First-principles data

crystal	symmetry	method	electron effective mass [electron masses]
Cs3Rb2AtO6	C2/m	DFT-r2SCAN	0.79
Sm3GaO6	#36	DFT-r2SCAN	0.49
CuGeO3	Pbam	DFT-r2SCAN	19.00
BaAgScTe3	#11	r2SCAN+rVV10	0.54
K2TaVO6	P4mm	DFT-r2SCAN	0.55
CuAsTe2	#62	r2SCAN+rVV10	0.33
CsRbCN2	#8	DFT-r2SCAN	0.59
BiInTe3	P21/m	r2SCAN+rVV10	0.25
CrRhCl6	#5	r2SCAN+U+rVV10	3.90
C5H7AgO2	#14	r2SCAN+rVV10	3.80
Sr2IrNbO6	#12	DFT-r2SCAN	0.53
TmMoO4	#15	r2SCAN+U	1.30
palladium(II) acetate	#11	r2SCAN+rVV10	11.00
C22H25NO5S	#1	r2SCAN+rVV10	40.00
RbCrUO6	#14	r2SCAN+U	49.00
Cs2SCl6	#225	r2SCAN+rVV10	0.66
CuCo(PO4)2	P21/m	r2SCAN+U	1.10
CsAuBr2Cl	#139	r2SCAN+rVV10	0.17
caesium aluminium sulfate	#164	DFT-r2SCAN	0.52
titanium(III) oxychloride	#59	r2SCAN+U+rVV10	2.40
SrCr3Ti4O12	Im-3	r2SCAN+U	1.20
PdTiSe2	#12	r2SCAN+rVV10	1.40
normal spinel magnesium orthostannate	#227	DFT-r2SCAN	0.32
Cs2CuHgCl6	I4/mmm	r2SCAN+rVV10	3.60